- CsS2O6 (space group R-3m, No. 166): PBE c13 71.65 GPa, c33 231.7 GPa, c44 36.35 GPa, ν_VRH 0.293, aggregate compressional wave velocity VP 6.515 km/s, transverse acoustic velocity vT in polycrystalline form 3.523 km/s
- ZrTa3Si4 (space group Pmm2), at 6 GPa: PBEsol a-axis length 3.579 angstrom, cell parameter along the b axis 7.503 angstrom, c 4.582 angstrom, density ρ 10.07 g/cm³, mean nearest-neighbor separation 2.582 angstrom, shortest Ta–neighbor distance in the first coordination shell 2.563 angstrom
- Zn2PBr (space group R3m, No. 160), +2% biaxial strain in the (0001) plane: PBE+D3(BJ) strain energy 7.262 meV per atom, avg. in-plane stress (+ = tension) 2.490 GPa
- TiZr2S6, isolated sheet, -2.4% uniaxial strain in its plane, at right angles to a shortest lattice vector: r2SCAN calculated band gap 0.7 eV